Computed values

| Formula | Symmetry | Case | observed | Functional | Remark | Result |
|---|---|---|---|---|---|---|
| LiRbGeF6 | P312, No. 149 | +2% equibiaxial strain in (11-20) | - | PBEsol0 | - | calculated bandgap 9.3 eV |
| InPO | C2/m | - | - | r2SCAN+D3(BJ) | - | ⟨dNN⟩ (O site, 3-fold coordination) 2.123 Å |
| SnZnO3 | R32, No. 155 | - | - | r2SCAN+rVV10 | - | electron band mass 0.22 m0 |
| SnSi4 | I41/amd, No. 141 | - | - | DFT-HSE06 | - | elastic tensor component C33 141.1 GPa; elastic tensor component C44 65.95 GPa; Hill-averaged Poisson ratio 0.226; empirically estimated Vickers hardness 8.409 GPa; vL (polycrystal) 6.817 km/s; vt (polycrystal) 4.056 km/s |
| Cs3LuF6 | Fm-3m | - | - | DFT-HSE06 | - | calculated bandgap 7.6 eV |
| Sr6SSe3Te2 | C2/m, No. 12 | - | - | DFT-r2SCAN | - | volume 33 Å3/atom |
| NiPdF6 | R-3, No. 148 | AFM ↑↓↑↓ | NiPdF6 (LiSbF6 type, R-3): saturation moment per atom 0.177 μB (4.2 K, magnetization vs 1/H) | r2SCAN0 | - | total magnetic moment per atom 0.0 μ_B/atom |
| GaNiZr | P-62m, No. 189 | - | - | MACE-MPA-0 (machine-learned potential) | - | E_f -0.7 eV/atom |
| MnHgF6 | C2/m, No. 12 | - | - | rev-vdW-DF2 | - | total magnetic moment per atom 0.4 μ_B/atom |
| Co7W | Fm-3m, No. 225 | -1% equibiaxial strain in (001) | - | EAM (force field) | - | strain energy per atom 0.588 meV per atom; avg. in-plane stress (+ = tension) -0.880 GPa |
| Mn2Cd2SeTe3 | P3m1, No. 156 | - | - | PBEsol+DMFT | - | max. long-lived d moment (PM state) 4.852 Bohr magnetons; largest unscreened (instantaneous) d-shell local moment 4.867 Bohr magnetons |
| C2H6Cd | P21/c, No. 14 | - | - | rVV10 | doubtful | reciprocal of the direction-averaged inverse hole effective mass 1.744 m0 |
| HfAg3F7 | Cm, No. 8 | [100] axis strained by +2.4%, remaining dimensions unchanged | - | SevenNet-0 (machine-learned potential) | - | strain energy per atom 1.358 meV per atom; axial stress under uniaxial loading (tensile positive) 1.107 GPa |
| MnNi3Pt | I4mm | - | - | HSEsol | not the ground state | density of electronic states g(E) within roughly 0.2 eV on either side of the Fermi level 0.219 states/eV per atom; spin polarization near the Fermi level -4.92 %; largest local magnetic moment (spin contribution) 3.896 Bohr magnetons |
| CaPdGaGe | R3m | - | - | PET-MAD-S 1.6 (machine-learned potential) | - | volume 21 Å3/atom |
| SnBa4Ge3O12 | P1, No. 1 | +2% equibiaxial strain in (001) | - | DFT-r2SCAN | - | reciprocal of the direction-averaged inverse hole effective mass 3.119 m0; avg. in-plane stress (+ = tension) 1.997 GPa |